r2SCAN+rVV10 predicts that rock salt Al0.67Sc0.33N with Ca on 2.08% of the cation sites and Si on 2.08% of the cation sites (stress-free, one quasi-random Al30Sc16SiCaN48 cell) has an average QTAIM atomic charge of Al of 2.52 e, an average QTAIM atomic charge of Sc of 1.89 e, an average QTAIM atomic charge of Ca of 1.36 e, an average QTAIM atomic charge of Si of 3.09 e and an average QTAIM atomic charge of N of -2.30 e. r2SCAN+rVV10 predicts that layered hexagonal (held flat) Al0.67Sc0.33N with Mg on 4.17% of the cation sites and Si on 4.17% of the cation sites (stress-free, one quasi-random Al28Sc16Si2Mg2N48 cell) has an average QTAIM atomic charge of Al of 2.51 e, an average QTAIM atomic charge of Sc of 1.88 e, an average QTAIM atomic charge of Si of 3.10 e, an average QTAIM atomic charge of Mg of 1.70 e and an average QTAIM atomic charge of N of -2.29 e. r2SCAN+rVV10 predicts that AlN, layered hexagonal, buckling suppressed by constraint, cation-site dopants Zn (16.7%) and Ti (16.7%) (ε_xx = ε_yy = -3% referred to the wurtzite phase's (0001) plane, one SQS realization, Al32Zn8Ti8N48) has an average QTAIM atomic charge of Al of 2.52 e, an average QTAIM atomic charge of Zn of 1.11 e, an average QTAIM atomic charge of Ti of 2.02 e and an average QTAIM atomic charge of N of -2.20 e. r2SCAN+rVV10 gives the rock-salt phase of AlN containing 18.8 at.% Mg (cation basis) with a compensating N-site vacancy fraction of 6.25% (fully relaxed, single Al39Mg9N45 SQS) an average QTAIM atomic charge of Al of 2.52 e, an average QTAIM atomic charge of Mg of 1.71 e and an average QTAIM atomic charge of N of -2.53 e. r2SCAN+rVV10 predicts that cubic (zinc blende) Al0.67Sc0.33N with 4.17% cation substitution by Zn and 4.17% anion substitution by O (fully relaxed, single Al30Sc16Zn2N46O2 SQS) has an average QTAIM atomic charge of Al of 2.48 e, an average QTAIM atomic charge of Sc of 1.87 e, an average QTAIM atomic charge of Zn of 1.05 e, an average QTAIM atomic charge of N of -2.25 e and an average QTAIM atomic charge of O of -1.51 e. r2SCAN+rVV10 gives AlN, layered hexagonal, buckling suppressed by constraint, cation-site dopants Ca (8.33%) and Zr (8.33%) (ε_xx = ε_yy = -1% referred to the wurtzite phase's (0001) plane, one SQS realization, Al40Ca4Zr4N48) an average QTAIM atomic charge of Al of 2.51 e, an average QTAIM atomic charge of Ca of 1.35 e, an average QTAIM atomic charge of Zr of 2.31 e and an average QTAIM atomic charge of N of -2.40 e. r2SCAN+rVV10 gives Mg-doped AlN in the planar-constrained layered hexagonal phase (6.25% cation substitution, compensating vacancies at 2.08% of N sites) (fully relaxed, single Al45Mg3N47 SQS) an average QTAIM atomic charge of Al of 2.52 e, an average QTAIM atomic charge of Mg of 1.70 e and an average QTAIM atomic charge of N of -2.52 e. r2SCAN+rVV10 gives AlN, layered hexagonal, buckling suppressed by constraint, cation-site dopants Zn (8.33%) and Zr (8.33%) (ε_xx = ε_yy = 0% referred to the wurtzite phase's (0001) plane, one SQS realization, Al40Zn4Zr4N48) an average QTAIM atomic charge of Al of 2.52 e, an average QTAIM atomic charge of Zn of 1.12 e, an average QTAIM atomic charge of Zr of 2.29 e and an average QTAIM atomic charge of N of -2.38 e.